Computed values

ordered Ga<sub>0.8</sub>Al<sub>0.2</sub>Sb in Imm2, orthorhombic; DFT (PBE); E<sub>f</sub> -0.16 eV/atom
ordered Cd<sub>0.25</sub>Zn<sub>0.75</sub>S<sub>0.5</sub>Se<sub>0.5</sub> in P3m1, trigonal, at 8 GPa; HSE06+D3(BJ)-ATM; computed energy band gap 1.99 eV